[r2SCAN+rVV10] acetylacetone (enol) adsorbed on bare Ge(100), with buckled dimers (p(2×2)), adsorbed without dissociation, 0.78/nm²: shortest bond from adsorbate C to surface Ge = 2.05 Å, shortest bond from adsorbate O to surface Ge = 1.87 Å, largest change in C-O bond length on adsorption = 0.116 Å, largest change in C-C bond length on adsorption = 0.114 Å, largest change in O-H bond length on adsorption = -0.066 Å